When Zn in an interstitial position (Zn_i) in GaAgTeSe (I212121) is calculated with r²SCAN+rVV10, against HSE06's band edges, the position of the defect's donor level below E_CBM is 0.35 eV and the depth of the defect's deepest level from the nearer band edge is 0.35 eV.
When substitutional Cr on the Sc site (Cr_Sc) in Sc3YO6 (Ia-3) is calculated with r²SCAN, against HSE06's band edges, the position of the defect's donor level below E_CBM is 3.35 eV, the acceptor charge transition level referenced to the VBM is 4.27 eV and the depth of the defect's deepest level from the nearer band edge is 2.06 eV.
We ran r²SCAN, against HSE06's band edges on Na in an interstitial position (Na_i) in MgCu2SiS4 (Pmn21) and found that its position of the defect's donor level below E_CBM is 0.70 eV, its acceptor charge transition level referenced to the VBM is 2.36 eV and its depth of the defect's deepest level from the nearer band edge is 0.70 eV.
We ran r²SCAN, against HSE06's band edges on Cr on Ge's site in GeSiO4 (P3121) and found that its position of the defect's donor level below E_CBM is 4.26 eV, its acceptor charge transition level referenced to the VBM is 4.94 eV and its depth of the defect's deepest level from the nearer band edge is 2.24 eV.